Computed values

Calculations on the reaction C5H9O2* → C4H9* + CO2 at a full inhibitor layer of pivalic acid (bound by tBuCOOH → C5H9O2* + ½ H2; 3.9 per nm²) on TiN(100) (clean surface) (slab cell with a surface area of 1.78 nm²) with optB88-vdW//r2SCAN+rVV10 (remark: r2SCAN+rVV10 missed its lab check on layers' densities and losses; the path was followed in a higher electronic state) yield a reaction energy with products adsorbed of 2.43 eV and a desorption energy of the gaseous by-product of 0.24 eV.
With ωB97M-V//r2SCAN+rVV10, we obtain for the reaction [C2H5O]* + Hf(NEtMe)4 → NEtMe* + [C2H5O]Hf(NEtMe)3 (Hf(NEtMe)4 = tetrakis(ethylmethylamido)hafnium) at a full inhibitor layer of ethanol (bound by EtOH + OH* → C2H5O* + H2O; 5.9 per nm²) on a-HfO2 (6.7 OH/nm²) (slab cell with a surface area of 1.19 nm²) (remark: not checked against measurements; one patch of a glass that a learned potential made) an energy of the adsorbed products relative to the separated reactants of -0.38 eV and an overall energy change of reaction from isolated reactants to isolated products of 0.35 eV.
With HSE06-D3(BJ)//r2SCAN+rVV10, we obtain for the reaction O-H* + Ru(tmm)(CO)3 → O-Ru(CO)3(tmm·H)* (Ru(tmm)(CO)3 = tricarbonyl(trimethylenemethane)ruthenium) at a full inhibitor layer of (dimethylamino)trimethylsilane (bound by SiMe3(NMe2) + H* → SiC3H9* + C2H7N; 2.5 per nm²) on (101) face of α-cristobalite (SiO2) bearing 4.9 single silanol groups per square nanometer (slab cell with a surface area of 1.63 nm²) (remark: not checked against measurements) an energy of the adsorbed products relative to the separated reactants of 0.99 eV.